We ran r2SCAN+U on Co2Mn3O8 (space group Pmn21) and found that its formation energy is -1.72 eV per atom.

When ZnSO4·H2O (space group C2/c) is calculated with r2SCAN+rVV10, the bulk modulus is 66 GPa.

When Ca2GaGeN (space group P21/m) is calculated with DFT (r2SCAN) (remark: the magnetic order is undecided), the magnetic moment is 0.05 μB per atom.

When Pb2ScSbO6 (space group Imm2) is calculated with hybrid DFT (HSE06), the theoretical least direct gap is 4.12 eV.

When Mn2O6Pb (space group P-31m) is calculated with r2SCAN+U, the bulk modulus is 184 GPa.

We ran G0W0@HSE06 with spin-orbit coupling on Li2SrSnTe4 (space group I-42m) and found that its inversion energy by G0W0 (negative if inverted) is 2.17 eV and its margin of the class by G0W0 is 2.17 eV.

We ran hybrid DFT (HSE06) on β-uranyl dihydroxide and found that its theoretical band gap is 4.73 eV.

When Li2CuAl (space group F-43m) is calculated with DFT (r2SCAN), the magnetic moment is 0.00 μB per atom.